Computed values

When a neutral Si-on-Pt antisite (next to 2 Ge, 4 Pt and 4 Si) in ordered PtGe0.5Si0.5 in Pmc2_1 (32-atom cell) is calculated with r2SCAN meta-GGA, the DOS within ~0.4 eV of EF is 0.268 states/eV per atom.
We ran r2SCAN meta-GGA on W replacing vanadium in TiVSi2 in Pmmm (12.5% W) and found that its DOS within ~0.4 eV of EF is 0.616 states/eV per atom.
When L10 NiCu is calculated with PET-OMat-S (machine-learned potential), the cell volume per atom is 11.2 A^3/atom.
We ran GGA-PBEsol on CsRbSnI6 in F-43m and found that its bulk modulus B0 is 12 GPa.
When a neutral missing C atom (site 1 of 6) in SnSi5C6 in P3m1 (48-atom cell, from the pure elements) is calculated with MACE-MPA-0 (machine-learned potential), the E_f is 3.33 eV.
When In substituting for Cd in CsCdBr3 in P63/mmc (1 in 6) is calculated with WC, the total spin moment ms of the cell is 1 μB and the maximum site-projected spin moment is 0.527 μB.
We ran DFT-LDA on I substituting for Cl in K2O6BrCl in R3m (1 in 4) (remark: doubtful: it includes the strain energy of another functional's geometry) and found that its substitution energy E_sub is 0.31 eV.
We ran r2SCAN meta-GGA on α-quartz silica(0001) surface in P3_221 (14.7 Å film) and found that its electron affinity is 4.59 eV. As measured, SiO2 (amorphous) has an electron affinity of 0.9 eV (298 K).